Cu3 Ni2 Ru2 (R3m), (11-20) surface plane, 5.1 Å thick by DFT-r2SCAN -> calculated band gap 0.00 eV